formula, symmetry, method, remark, alloy formation enthalpy from the P63mc parent compounds PbAt2 and PbI2 [meV per atom]
PbAtI, Cm, rev-vdW-DF2, doubtful: it includes the strain energy of another functional's geometry, 0.326